Within vdW-DF2, ThOS in P4/nmm is found to have an a-axis lattice constant of 4.066 angstrom and a c-axis lattice parameter of 6.962 angstrom. When it is measured, a = 3.973, c = 6.733 Å (PbFCl type, single crystal). Within r²SCAN+D4, beta-Ga2O3 in C2/m, No. 12 is found to have a B_0 of 186 GPa. Experiment gives it a bulk modulus of 202 GPa (β).